DFT results

Ca2SnSiAs4 (I-4) by r2SCAN meta-GGA => calculated smallest direct gap 1.588 eV
intermetallic CoCu$_{5}$ (Cmmm) by EAM (force field) => volume 11.7 Å³ per atom
Na$_{2}$PH (I4mm) by MS2 => mean electron effective mass 0.49 electron masses
TaNbSi$_{3}$C$_{5}$ (P3m1), at 1.5 GPa by r2SCAN meta-GGA => lattice constant a 3.178 Å, lattice constant c 13.53 Å, density 5.865 g/cm³, mean distance to the nearest neighbour 1.935 Å, shortest distance from Ta to its first shell of neighbours 2.022 Å, longest distance from Ta to its first shell of neighbours 2.144 Å
rubidium mercury scandium fluoride (RbHgScF$_{6}$) (P312) by vdW-DF-C09 => calculated smallest direct gap 3.669 eV
Ba$_{4}$P$_{2}$O (Cmce), -1% biaxial strain in the (001) plane by optB88-vdW => calculated band gap 1.25 eV
SnFe3Ge2 (P6/mmm), -1.5% uniaxial strain along [11-20], other dimensions held by rev-vdW-DF2 => density of states within about 0.2 eV of the Fermi level 1.071 states/eV per atom, spin polarisation near the Fermi level -48.67 %, largest spin moment on one atom 1.411 μB
In$_{5}$P$_{3}$AsSb (Cm) by HSE06 hybrid DFT => calculated smallest direct gap 0.593 eV
Cr5MoSi2 (P-4m2) by BEEF-vdW => volume 12.1 Å³ per atom
intermetallic Ta$_{2}$WIr (Fm-3m) by DFT (PBEsol) => volume 16.1 Å³ per atom
KCa2InCl6 (R3), on the lattice of KCa2InBr6 by HSE06 hybrid DFT => calculated band gap 5.00 eV
C49 TiSi$_{2}$ (Cmcm), +2% biaxial strain in the (100) plane by HSE06 hybrid DFT => calculated band gap 0.00 eV [experimental value: unstrained TiSi2 (C49, Cmcm): band gap = 0 eV (metallic, no gap)]